DFT-r2SCAN gives Si-site Cd in 3C-silicon carbide (space group F-43m) (q = -2) a displacement of Cd from the lattice site of 0.00 Å.